Calculated properties

ordered In0.6Ga0.4As0.3P0.3Sb0.4 (No. 21); DFT-PBEsol (remark: doubtful: it relaxed to a cell whose proportions differ from the given one's by over 8%); ΔE_mix vs. I-4m2 In3Ga2As3Sb2 and I-4m2 In3Ga2P3Sb2: -0.479 meV per atom